First-principles data

Compound & Case & Theory & Substitution energy [eV] \\
\hline
quartz-type GeO$_{2}$ & Zn-for-Ge substitution (Zn$_{\mathrm{Ge}}$), 1 in 9 & r²SCAN+rVV10 & 5.61 \\